1. rhombohedral SrGeTe₂ (R3̄m): PBEsol (remark: without LO-TO splitting) ω_max(Γ) 152 1/cm